Crystal & Case & Method & Remark & Result \\
\hline
the 180° domain wall on (010) in polar orthorhombic (Pca21) HfO2 & with the tetragonal pattern reversed and the polar layers in register, which is locally Pbca, strained across the polar axis by +3% along a and 0% along b & r2SCAN+rVV10 & - & mean bond length of Hf (inside a domain) 2.160 Å; mean bond length of Hf (at the wall) 2.157 Å; mean bond length of Hf (at the moving wall's transition state) 2.148 Å \\
180° domain wall on (010) in polar orthorhombic (Pca21) Hf$_{0.5}$Zr$_{0.5}$O$_2$ & with the tetragonal pattern reversed and the polar layers in register, which is locally Pbca, cations ordered in planes that alternate along c, at -1% biaxial strain across the polar axis & r2SCAN+rVV10 & - & mean bond length of Hf (inside a domain) 2.135 Å; mean bond length of Zr (inside a domain) 2.150 Å; mean bond length of Hf (at the wall) 2.133 Å; mean bond length of Zr (at the wall) 2.149 Å; mean bond length of Hf (at the moving wall's transition state) 2.174 Å; mean bond length of Zr (at the moving wall's transition state) 2.184 Å \\
180° domain wall on (010) in polar orthorhombic (Pca21) Hf$_{0.875}$Ce$_{0.125}$O$_2$ & with the tetragonal pattern reversed and the polar layers in register, which is locally Pbca, one random arrangement of 168 sites & r2SCAN+rVV10 & - & mean bond length of Hf (inside a domain) 2.149 Å; mean bond length of Ce (inside a domain) 2.283 Å; mean bond length of Hf (at the wall) 2.147 Å \\
180° domain wall on (010) in polar orthorhombic (Pca21) Hf$_{0.875}$Ti$_{0.125}$O$_2$ & with the tetragonal pattern kept and the polar layers in register, one random arrangement of 216 sites & r2SCAN+rVV10 & - & mean bond length of Hf (inside a domain) 2.140 Å; mean bond length of Ti (inside a domain) 2.074 Å; mean bond length of Hf (at the wall) 2.135 Å; mean bond length of Ti (at the wall) 1.993 Å \\
the 180° domain wall on (010) in polar orthorhombic (Pca21) Hf0.875Ti0.125O2 & with the tetragonal pattern reversed and the polar layers in register, which is locally Pbca, one random arrangement of 168 sites & r2SCAN+rVV10 & - & mean bond length of Hf (inside a domain) 2.140 Å; mean bond length of Ti (inside a domain) 2.073 Å; mean bond length of Hf (at the wall) 2.140 Å \\
brookite-phase TiO$_2$ with 4 of the Ti sites in 8 formula units occupied by Hf & one quasi-random cell, stress-free, space group P1 & r2SCAN+rVV10 & not checked against measurements; the brookite cell's phonons weren't tested & mean bond length of Hf 2.068 Å; effective coordination number of Hf 5.9; mean bond length of Ti 1.956 Å; effective coordination number of Ti 5.8 \\
superlattice of alternating (001) layers of anatase TiO$_2$ and HfO$_2$ & 2 and 2 cation planes in turn, stress-free, space group P21/m & r2SCAN+rVV10 & not checked against measurements & mean bond length of Hf 2.058 Å; shortest bond of Hf 2.019 Å; effective coordination number of Hf 5.9; largest displacement of Hf from its ideal site 0.14 Å; mean bond length of Ti 1.950 Å; shortest bond of Ti 1.846 Å \\